Calculated properties

Within r²SCAN+rVV10, NbTiSe4 (R3m) is found to have a formation energy of -1.2 eV per atom.
Within r2SCAN, CrB-type CoTh is found to have a formation energy of -0.2 eV per atom.
FeMnAs (P4/nmm) was studied in PBE, where its formation energy equals -0.2 eV per atom.
Within r²SCAN+rVV10, ordered ZrI0.5Br1.5 (Pm) is found to have a formation energy of -1.4 eV per atom.
Within r2SCAN, K9Pb (P-3m1) (no spin) is found to have a formation energy of 0.0 eV per atom.
Within r2SCAN, BaP6Te (P21/m) is found to have a formation energy of -0.4 eV per atom.
YbO (Fm-3m) (spin-restricted) was studied in PBE, where its formation energy equals -2.8 eV per atom.
RuCoAs4 (P2/m) was studied in r2SCAN, where its formation energy equals -0.3 eV per atom.